Crystal & Space group & Functional & Remark & Result \\
\hline
Al3GaSb3P & R3m & HSE06 & - & formation enthalpy -0.32 eV per atom \\
Hf1 Mn1 Pd1 Ti1 & P4mm, #99 & r2SCAN & without LO-TO splitting & highest Γ-point phonon frequency 306 cm-1 \\
Ge1 O6 Pb1 Te1 & P312, #149 & PBEsol & - & Debye temperature derived from elastic moduli 379.7 K \\
As4 Ga3 In1 & P3m1, #156 & PET-MAD-S 1.6 (machine-learned potential) & - & volume per atom 24.2 Å³/atom \\